| Formula | Case | Method | Remark | E$_{seg}$ vs. substitutional solute in bulk WSi$_{2}$ (E$_{seg}$ < 0: segregation favored) [eV] |
|---|---|---|---|---|
| Cu substituting for W at the (114)[1-10] symmetric tilt grain boundary in C11b WSi2 | substituting for W 1.1 Å from the boundary plane, one solute atom per 0.82 nm² | DFT-r2SCAN | not checked against measurements | -1.78 |